Computed values

rVV10 run on oxygen (P42/mnm), at 3 GPa (remark: without LO-TO splitting) finished: top optical phonon = 1542 cm⁻¹